Computed values

Compound	Space group	System	Functional	Result
orthorhombic In₄Ga₄As₃Sb₅	Pmm2, no. 25	point defect Se_Sb (site 2 of 5), 1 out of 10	PET-OMat-S (machine-learned potential)	substitution energy E_sub -0.49 eV
hexagonal ZrCuAl	P-6m2, no. 187	neutral point defect v_Zr (site 2 of 2), 36-atom supercell	DFT-LDA	density of states N(E) averaged over approximately E_F ± 0.4 eV 0.705 states/eV per atom
monoclinic Ti₂Nb₃N₅	C2/m, no. 12	(100) face, film thickness 10.2 Å	DFT (PBEsol)	vacuum work function 3.25 eV
monoclinic Mg₃Y₂Co₂	P2/m, no. 10	-	r2SCAN meta-GGA	cell volume per atom 21.5 Å³ per atom